When the Al_Zn defect (next to 3 S and 1 Te) in rhombohedral S2TeZn3 (R3m) (1 out of 12) is calculated with r2SCAN+rVV10 (remark: doubtful: it includes the strain energy of another functional's geometry), the energy of substitution is 1.20 eV.
We ran PET-OMat-S (machine-learned potential) on the Pd_Au defect in monoclinic AuFeSb4 (P2_1/c) (1 out of 4) and found that its energy of substitution is -0.49 eV.
When the Ni_Au defect in tetragonal AuRuTa (I4mm) (1 out of 9) is calculated with HSE06, the energy of substitution is 0.28 eV.
When Pb substituting for Al in Nb2AlC MAX phase (P63/mmc) (1 in 8) is calculated with BEEF-vdW (remark: doubtful: it includes the strain energy of another functional's geometry), the energy of substitution is 1.46 eV.
When Cl substituting for S (next to 2 Ba, 3 K and 1 Th) in K2BaThS4 (P2/m) (1 in 16) is calculated with PBEsol, the energy of substitution is 0.09 eV.
When Sr substituting for Mg (site 2 of 2) in Mg2ScWO6 (R3) (1 in 8) is calculated with PET-OMAD-S (machine-learned potential), the energy of substitution is 0.15 eV.
When the S_Cl defect in tetragonal strontium copper oxychloride (Sr2CuO2Cl2) (I4/mmm) (1 out of 10) is calculated with BEEF-vdW (remark: doubtful: it includes the strain energy of another functional's geometry), the energy of substitution is 2.35 eV.
We ran BEEF-vdW on Co substituting for Si in NiSi2 (Fm-3m) (1 in 32) (remark: doubtful) and found that its energy of substitution is -0.68 eV.
When the Ti_W defect (next to 4 Mo and 4 W) in cubic MoNbW2 (F-43m) (1 out of 16) is calculated with HSE06, the energy of substitution is 0.12 eV.
We ran mBEEF on the O_S defect in rhombohedral AsLa8S3Te4 (R-3m) (1 out of 6) and found that its energy of substitution is -0.38 eV.
We ran r2SCAN on Zn substituting for Ni in MnNi2Al4 (R-3m) (1 in 8) (remark: doubtful: it includes the strain energy of another functional's geometry) and found that its energy of substitution is 1.66 eV.
When the Br_Se defect (next to 1 Hf and 2 Sn) in triclinic Hf2Se10Sn2Zr (P-1) (1 out of 20) is calculated with r2SCAN+D3(BJ), the energy of substitution is -0.94 eV.